Within hybrid DFT (HSE06), Sr4MgZnSbAs3 in Cm is found to have a mass per unit volume of 4.446 g cm⁻³, a mean nearest-neighbour distance of 2.844 Å, a lattice parameter a of 16.82 Å, a b-axis lattice constant of 4.454 Å, a lattice parameter c of 7.845 Å and a conventional unit-cell parameter β of 90.38 degrees.
Na₂SnGeF₄Br₂ in Pm was studied in hybrid DFT (HSE06), where its mass per unit volume equals 3.802 g cm⁻³, its mean nearest-neighbour distance equals 2.303 Å, its lattice parameter a equals 6.702 Å, its b-axis lattice constant equals 3.915 Å, its lattice parameter c equals 8.059 Å and its conventional unit-cell parameter β equals 102.3 degrees.
Ta₆V₂Pd in Immm was studied in DFT (r2SCAN), where its mass per unit volume equals 14.34 g cm⁻³, its mean nearest-neighbour distance equals 2.749 Å, its lattice parameter a equals 3.294 Å, its b-axis lattice constant equals 9.471 Å, its lattice parameter c equals 9.603 Å and its mean Ta–neighbor distance (8 nearest neighbors) equals 2.800 Å.
Hf5WCu2 in Fmmm was studied in DFT-PBEsol, where its mass per unit volume equals 13.86 g cm⁻³.
TaTiNbMo₅ in Fmm2 was studied in DFT (r2SCAN), where its mass per unit volume equals 10.31 g cm⁻³, its mean nearest-neighbour distance equals 2.741 Å, its mean Nb–neighbor distance (8 nearest neighbors) equals 2.766 Å and its mean Ti–neighbor distance (8 nearest neighbors) equals 2.766 Å.
Within hybrid DFT (HSE06), Sr₂Al₂O₅ in Ima2 is found to have a mass per unit volume of 4.586 g cm⁻³, a mean nearest-neighbour distance of 1.977 Å, a lattice parameter a of 14.90 Å, a b-axis lattice constant of 5.548 Å, a lattice parameter c of 5.417 Å and a mean Sr–neighbor distance (7 nearest neighbors) of 2.548 Å.
Within DFT (r2SCAN), ZnCdGePbAs₄ in C2 is found to have a mass per unit volume of 6.048 g cm⁻³, a mean nearest-neighbour distance of 2.511 Å, a mean Zn–neighbor distance (4 nearest neighbors) of 2.451 Å and a mean Cd–neighbor distance (4 nearest neighbors) of 2.625 Å.
CsKI₂O₆ in Pm was studied in DFT (r2SCAN), where its mass per unit volume equals 4.543 g cm⁻³, its mean nearest-neighbour distance equals 2.065 Å, its lattice parameter a equals 4.548 Å, its b-axis lattice constant equals 6.454 Å, its lattice parameter c equals 6.500 Å and its conventional unit-cell parameter β equals 91.73 degrees.
HfSnO4 in Pnc2 was studied in hybrid DFT (HSE06), where its mass per unit volume equals 8.351 g cm⁻³, its mean nearest-neighbour distance equals 2.026 Å, its lattice parameter a equals 5.209 Å, its b-axis lattice constant equals 4.834 Å, its lattice parameter c equals 5.705 Å and its mean Sn–neighbor distance (6 nearest neighbors) equals 2.070 Å.
Within HSE06+D3, Sb₄Te₃SeBr₄ in P3m1 is found to have a mass per unit volume of 5.374 g cm⁻³, a mean nearest-neighbour distance of 2.891 Å, a lattice parameter a of 8.269 Å, a lattice parameter c of 6.619 Å, a mean Te–neighbor distance (3 nearest neighbors) of 2.946 Å and a mean Se–neighbor distance (3 nearest neighbors) of 2.764 Å.
Within DFT-PBEsol, CoNi₅Ga₂ in I4/mmm is found to have a mass per unit volume of 9.278 g cm⁻³, a mean nearest-neighbour distance of 2.493 Å, a lattice parameter a of 4.986 Å, a lattice parameter c of 7.083 Å, a mean Co–neighbor distance (12 nearest neighbors) of 2.497 Å and a mean Ni–neighbor distance (12 nearest neighbors) of 2.497 Å.
HfZr4PtS12 in C2/m was studied in r²SCAN+D3(BJ), where its mass per unit volume equals 4.681 g cm⁻³, its mean nearest-neighbour distance equals 2.497 Å, its lattice parameter a equals 13.30 Å, its b-axis lattice constant equals 10.83 Å, its lattice parameter c equals 6.263 Å and its conventional unit-cell parameter β equals 117.9 degrees.
Mn8Co10NiPd in I4/mmm was studied in DFT-PBEsol, where its mass per unit volume equals 8.887 g cm⁻³, its mean nearest-neighbour distance equals 2.415 Å, its lattice parameter a equals 3.952 Å, its lattice parameter c equals 28.56 Å, its mean Ni–neighbor distance (8 nearest neighbors) equals 2.539 Å and its mean Pd–neighbor distance (8 nearest neighbors) equals 2.539 Å.
Within DFT (r2SCAN), Na₂MoCl₆ in P3̄1m is found to have a mass per unit volume of 2.698 g cm⁻³, a mean nearest-neighbour distance of 2.480 Å, a lattice parameter a of 6.567 Å, a lattice parameter c of 5.843 Å and an average Cl nearest-neighbor distance of 2.393 Å.
Hf₂ZrRu₃Co₃Al₃ in Imm2 was studied in DFT (r2SCAN), where its mass per unit volume equals 9.725 g cm⁻³, its mean nearest-neighbour distance equals 2.643 Å, its lattice parameter a equals 4.330 Å, its b-axis lattice constant equals 13.00 Å, its lattice parameter c equals 6.124 Å and its mean Hf–neighbor distance (8 nearest neighbors) equals 2.649 Å.
Within DFT (r2SCAN), NiMo₃Al₂B₄ in Cm is found to have a mass per unit volume of 6.835 g cm⁻³, a mean nearest-neighbour distance of 2.086 Å, a lattice parameter a of 6.000 Å, a b-axis lattice constant of 6.302 Å, a lattice parameter c of 5.899 Å and a conventional unit-cell parameter β of 104.8 degrees.